| crystal | symmetry | case | functional | remark | result |
|---|---|---|---|---|---|
| Ba₂SrRuO₆ | I4/m | substitutional phosphorus on the oxygen site (6-fold site), substituted fraction x = 1/24 | HSE06 | not the ground state | substitution energy 5.1 eV |
| MgZnSi2P4 | I-4 | - | PET-OMat-S (machine-learned potential) | - | incompressibility 77 GPa |
| Au4Cu | I4/mmm | Pt substituting for Au (next to 8 Au and 4 Cu), 1 in 20 | r2SCAN | doubtful: the k-mesh, or the interpolation on it, may be too coarse | mean density of states in a window of roughly ±0.4 eV centred on E_F 0.255 states/eV per atom |
| V₂Pt₃Zn | P4/mmm | - | PBEsol | - | V/N 14 Å3/atom |
| SnSiO₄ | Cmmm | (010) surface plane, film thickness 12.9 Å | LDA | - | E_vac − E_VBM 7.5 eV |
| Pd₃Se₄ | R3̄m | - | PBEsol+DMFT | - | largest local d moment surviving at long times in the paramagnet 0.017 Bohr magnetons; largest instantaneous d-shell magnetic moment 0.960 Bohr magnetons |
| IrGaGe₂ | Cmcm | (001) surface plane, film thickness 11.7 Å | HSE06 | - | work function Φ 4.5 eV |
| LiCrGe₂O₆ | C2/c | (001) surface plane, film thickness 10.2 Å | BEEF-vdW | - | maximum spin magnetic moment on a single atom 2.795 Bohr magnetons |
| Ni₇Sn | Fm3̄m | substitutional platinum on the nickel site (next to 12 Ni), substituted fraction x = 1/28 | PBEsol | - | lattice parameter along the a axis 7.184 angstrom; ⟨d⟩ from the doped site to its 12 NNs 2.581 angstrom; ΔV_atom/V_atom 1.131 % |
| Zn₄STe₃ | P3m1 | substitutional gallium on the zinc site (site 4 of 4), substituted fraction x = 1/16 | r2SCAN | - | substitution energy 1.3 eV |
| trizinc diantimonide | P1̄ | (100) surface plane, film thickness 8.4 Å | PBEsol | - | E_vac − E_VBM 4.3 eV |
| Zr₈Al₄CN₃ | P3̄m1 | - | LDA | - | mean density of states in a window of roughly ±0.4 eV centred on E_F 0.379 states/eV per atom |
| Ag₆TaNbS₈ | P4̄m2 | neutral missing silver atom (site 3 of 3), 32-atom cell, μ_i = μ_i(pure element) | HSE06 | doubtful: it includes the strain energy of another functional's geometry | energy of formation 1.6 eV |
| TiRuO₄ | P2₁/c | (001) surface plane, film thickness 7.3 Å | r2SCAN | - | surface energy γ 1.5 J/m^2 |
| CaFeC | P4/nmm | - | HSE06 | doubtful: it includes the strain energy of another functional's geometry | heat of formation 0.4 eV per atom |
| SnGe₂Si₇ | Imm2 | neutral antisite silicon on the germanium sublattice (next to 2 Si and 2 Sn), 50-atom cell, μ_i = μ_i(pure element) | PBEsol | - | energy of formation 0.0 eV |